First-principles data

We ran HSE06 on the (100) surface plane of Ca2BeN2 in I4/mmm (t_film = 3.5 Å) and found that its calculated lowest direct bandgap is 0.857 eV.
When the (010) surface of RhPtGe2 in Pmn21 (11.1 Å film) is calculated with HSE03, the calculated bandgap energy is 0.00 eV.
When a neutral Ti-on-Ni antisite defect (Ti_Ni) in HfTiNi4 in F-43m (24 atoms per supercell) is calculated with r2SCAN+SOC, the density of electronic states g(E) within roughly 0.4 eV on either side of the Fermi level is 0.974 states/eV per atom.
When neutral N in an interstitial position (N_i) in Mg7In in C2/m (32 atoms per supercell) is calculated with PBEsol, the density of electronic states g(E) within roughly 0.4 eV on either side of the Fermi level is 0.409 states/eV per atom.
When Ni substituting for Pt (next to 3 Mg and 6 Sn) in MgPtSn in P-62m (1 in 9) is calculated with PET-OMat-S (machine-learned potential), the substitution energy is 0.83 eV.
We ran GAM on W substituting for Hf in HfNi2ZnAl4 in I4/mmm (1 in 4) and found that its density of electronic states g(E) within roughly 0.4 eV on either side of the Fermi level is 0.326 states/eV per atom.
We ran HSE06@PBE on a nanosheet of Sn2PtS6 in C2/m (layer count 1) and found that its calculated bandgap energy is 2.32 eV.
We ran PBEsol on the (11-20) surface of Pt3Ag in R-3m (8.3 Å film) and found that its surface energy γ is 2.13 J/m2.
When DyAgCu4 in F-43m is calculated with PBEsol (remark: doubtful: the run may have ended in a false, metastable or unconverged electronic or spin state), the density of electronic states g(E) within roughly 0.4 eV on either side of the Fermi level is 1.405 states/eV per atom, the spin polarization near E_F is -66.42 % and the largest on-site spin moment is 4.779 μB.
We ran HSE06 on a neutral Zr-on-Pd antisite defect (Zr_Pd) in Zr2RuPd in P4/mmm (32-atom cell, chemical potentials of the pure elements) (remark: doubtful: it includes the strain energy of another functional's geometry) and found that its E_form is 2.39 eV.
We ran r2SCAN on the (100) surface of La2SnSe5 in Pbam (8.1 Å film) and found that its CBM depth below vacuum is 5.32 eV.
We ran r2SCAN+rVV10 on Ni substituting for Au in Mg2Pd9Au in P4/mmm (1 in 4) and found that its density of electronic states g(E) within roughly 0.4 eV on either side of the Fermi level is 0.820 states/eV per atom, its spin polarization near E_F is -7.03 % and its largest on-site spin moment is 1.128 μB.
When CsNaTlSb in R3m is calculated with r2SCAN (remark: doubtful), the electron band mass is 0.35 m_0.
We ran PBEsol on the (110) surface plane of RhPdAgIn in F-43m (t_film = 6.7 Å) and found that its work function Φ is 4.79 eV.
When the (100) surface of Cs4TeHI in I4mm (8.5 Å film) is calculated with r2SCAN, the surface energy γ is 0.20 J/m2.
Experiment gives BN (R3m) a = 2.504, c = 10.01 Å (rhombohedral, hexagonal axes). When r-BN in R3m is calculated with r2SCAN+rVV10, the length of lattice vector a is 2.500 Å and the length of lattice vector c is 9.757 Å.
We ran LDA on CsRbAs3 in Fmmm and found that its cell volume per atom is 34.6 Å^3/atom.
When a neutral S-site vacancy (V_S) in AgAuS in P2_1/m (36-atom cell, chemical potentials of the pure elements) is calculated with SevenNet-l3i5+D3(BJ) (machine-learned potential), the E_form is 2.02 eV.
When neutral interstitial O (O_i) in SrCuO6I in P312 (27-atom cell, chemical potentials of the pure elements) is calculated with r2SCAN+D3(BJ)-ATM, the E_form is 1.52 eV.
When Sc4FeRuPd2 in P4/mmm is calculated with r2SCAN, the density of electronic states g(E) within roughly 0.4 eV on either side of the Fermi level is 0.325 states/eV per atom and the energy relative to the composition-weighted average of Sc2RuPd and Sc2FePd in their P4/mmm forms is 5.550 meV atom⁻¹.
We ran PBEsol on a neutral Ir-on-La antisite defect (Ir_La) in La3IrNi2Sn3 in P31m (27 atoms per supercell) and found that its density of electronic states g(E) within roughly 0.4 eV on either side of the Fermi level is 0.563 states/eV per atom.
We ran rVV10 on Si3GeS8 in P1 and found that its ΔH_f is -0.67 eV atom⁻¹.
We ran PBEsol on Re replacing Mo (Re_Mo) in Ta7Mo in P4/mmm (1/4 substitution) and found that its density of electronic states g(E) within roughly 0.4 eV on either side of the Fermi level is 1.148 states/eV per atom.
We ran MS-PBEl on the (110) surface plane of RhPtGe in F-43m (t_film = 6.1 Å) and found that its work function Φ is 5.01 eV.